Calculated properties

Crystal; System; Functional; Remark; Result
wurtzite AlN with Ca on 25% of the cation sites and Zr on 25% of the cation sites; stress-free, one quasi-random Al24Ca12Zr12N48 cell, uniform polarization reversal through the layered hexagonal structure; HSE06 on r²SCAN+rVV10 geometries; -; theoretical band gap (at the transition state) 1.80 eV
Cr-substituted m-phase Hf0.5Zr0.5O2 (P21/c) with a Cr cation fraction of 18.8% and a compensating O-vacancy fraction of 4.69%; σ = 0, single SQS configuration, Hf13Zr13Cr6O61; HSE06; not checked against measurements; theoretical band gap (counting any defect levels) 3.66 eV
P42/nmc tetragonal Hf0.5Zr0.5O2, Ba on 3.12% of cation sites, compensating O vacancies on 1.56% of O sites; epitaxially strained to the (001) plane of the polar phase at -3% biaxial strain, in its own lowest-energy orientation, single Zr16Hf15BaO63 SQS; HSE06 on r²SCAN+rVV10 geometries; "not checked against measurements; the tetragonal cell is distorted, and is tetragonal only on average"; theoretical band gap (counting any defect levels) 5.62 eV
Hf0.5Zr0.5O2 in the orthorhombic Pbcn structure with 6.25% Ti substitution on the cation sublattice; σ = 0, single SQS configuration, Hf15Zr15Ti2O64; HSE06 on r²SCAN+rVV10 geometries; not checked against measurements; theoretical band gap (counting any defect levels) 5.28 eV
tetragonal P42/nmc phase of Hf0.75Zr0.25O2 with 1.56% of the O sublattice left vacant without charge compensation; σ = 0, single SQS configuration, Hf24Zr8O63; r²SCAN+rVV10; not checked against measurements; theoretical band gap (counting any defect levels) 1.64 eV
antipolar orthorhombic (Pbca) HfO2 with uncompensated vacancies on 1.56% of the O sites; clamped to the polar phase's (001) plane at +2% biaxial strain, in its own lowest orientation, Hf32O63 cell; r²SCAN+rVV10; not checked against measurements; theoretical band gap (counting any defect levels) 1.98 eV
antipolar orthorhombic (Pbca) Hf0.5Zr0.5O2 with N on 9.38% of the anion sites and compensating vacancies on 4.69% of the O sites; stress-free, one quasi-random Hf16Zr16O55N6 cell; LDA; not checked against measurements; theoretical band gap (counting any defect levels) 3.15 eV
Pca21-phase ZrO2 in which Ce fills adjacent cation planes normal to a in turn, on 12.5% of the cation sites; zero stress, Zr28Ce4O64 supercell, homogeneous switching with the polar and spacer layers exchanging roles; HSE06 on r²SCAN+rVV10 geometries; -; theoretical band gap (at the transition state) 4.02 eV